{"formula": "aluminum on gallium's site with extra fluorine near the interface of amorphous SiO₂ on amorphous InGaZnO₄, model 2", "case": "6.4 Å from interface 1 on the amorphous InGaZnO₄ side", "xc": "DFT-HSE06", "remark": "one site in one model; shallow levels aren't counted; the passivant doesn't stay bonded at the defect; includes a wider rearrangement of the stack; a charge that is stable in HSE06 wasn't tried in r2SCAN; its depth differs with its charge", "q(EF = E_VBM), a-InGaZnO₄ [e]": 3, "equilibrium charge state at EF = EC in a-InGaZnO₄ [e]": -1}